Computed values

Calculations on the band of the Si-O stretch of OH bonded to Hf and Si (mixed with the bend of OH bonded to Si; motion of the slab's own bonds; 2 modes per cell) at the reacting site after the step O-HfCl3* + H2 → O-HfHCl2* + HCl (earlier: HfCl4 binds at O-H and loses Cl as HCl) on SiO$_{2}$(101) (α-cristobalite, 4.9 single silanols/nm²) (A$_{cell}$ = 1.6 nm²) with DFT (PBEsol) (remark: such values missed their lab check in r2SCAN+rVV10; the product may have lower forms; less sure, as it couples to atoms that were held) yield an ω$_{harm}$ (intensity-weighted mean) of 815 cm-1.